Simulation summary

r2SCAN meta-GGA run on monoclinic NaGeB₃ [Cm, no. 8] finished: mass per unit volume = 3.43 g/cc, energy above the convex hull of competing phases = 19 meV per atom, E_coh per atom = 4.82 eV atom⁻¹
DFT (PBE) run on Ti3MoC2Se2 [P63mc], no spin finished: mass per unit volume = 6.45 g/cc, E_coh per atom = 6.19 eV atom⁻¹, total density of states (TDOS) at EF = 0.58 per eV per atom
r2SCAN meta-GGA run on hexagonal barium metatitanate [P6₃/mmc, no. 194] finished: mass per unit volume = 5.70 g/cc, E_coh per atom = 6.42 eV atom⁻¹ [experiment: BaTiO3 (tetragonal, P4mm): density 6000 kg/m³]
r2SCAN meta-GGA run on monoclinic CaFeO(AsO₄) [C2/c, no. 15] finished: mass per unit volume = 4.30 g/cc, energy above the convex hull of competing phases = 10 meV per atom, E_coh per atom = 5.05 eV atom⁻¹
r2SCAN+rVV10 run on tetragonal BaAg₂GaS₄ (barium silver gallium sulfide) [I4̄2m, no. 121] finished: mass per unit volume = 5.08 g/cc, energy above the convex hull of competing phases = 6 meV per atom, E_coh per atom = 3.97 eV atom⁻¹, total density of states (TDOS) at EF = 0.44 per eV per atom
DFT (PBE) run on orthorhombic intermetallic HoAu₄ [Pmm2, no. 25] finished: mass per unit volume = 16.23 g/cc, total density of states (TDOS) at EF = 0.30 per eV per atom
r2SCAN meta-GGA run on hexagonal RbBiS₂ (rubidium bismuth sulfide) [P6₃/mmc, no. 194] finished: mass per unit volume = 5.12 g/cc, energy above the convex hull of competing phases = 29 meV per atom, E_coh per atom = 3.12 eV atom⁻¹
r2SCAN meta-GGA run on triclinic Ca₃La₂Fe₃O₁₂ (calcium lanthanum iron oxide) [P1̄, no. 2] finished: mass per unit volume = 5.17 g/cc, energy above the convex hull of competing phases = -1 meV per atom, E_coh per atom = 5.74 eV atom⁻¹
r2SCAN+rVV10 run on MgSiAsP [I212121] finished: mass per unit volume = 3.00 g/cc, energy above the convex hull of competing phases = 5 meV per atom, E_coh per atom = 3.77 eV atom⁻¹
r2SCAN meta-GGA run on orthorhombic YThB₈ (yttrium thorium boride) [Cmmm, no. 65] finished: mass per unit volume = 6.43 g/cc, energy above the convex hull of competing phases = 5 meV per atom, E_coh per atom = 6.61 eV atom⁻¹, total density of states (TDOS) at EF = 0.17 per eV per atom
r2SCAN+rVV10 run on triclinic TiSi₂O₆ [P1̄, no. 2] finished: mass per unit volume = 3.02 g/cc, E_coh per atom = 6.65 eV atom⁻¹
r2SCAN+rVV10 run on tetragonal intermetallic Ca₂LaTl [I4̄, no. 82] finished: mass per unit volume = 4.94 g/cc, E_coh per atom = 3.07 eV atom⁻¹
r2SCAN+rVV10 run on cubic intermetallic Yb₄Bi₃ [I4̄3d, no. 220] finished: mass per unit volume = 10.45 g/cc, energy above the convex hull of competing phases = -127 meV per atom, E_coh per atom = 3.44 eV atom⁻¹, total density of states (TDOS) at EF = 1.98 per eV per atom
DFT (PBE) run on monoclinic CuCrOCl₂ [C2/c, no. 15] finished: mass per unit volume = 3.81 g/cc, energy above the convex hull of competing phases = 243 meV per atom, E_coh per atom = 3.64 eV atom⁻¹, total density of states (TDOS) at EF = 0.16 per eV per atom
r2SCAN+rVV10 run on orthorhombic TlGeBr₃ [Pnma, no. 62] finished: mass per unit volume = 5.60 g/cc, energy above the convex hull of competing phases = 24 meV per atom, E_coh per atom = 2.90 eV atom⁻¹
r2SCAN+rVV10 run on α-caesium lead triiodide [Pm3̄m, no. 221] finished: mass per unit volume = 4.86 g/cc, energy above the convex hull of competing phases = 59 meV per atom, E_coh per atom = 2.79 eV atom⁻¹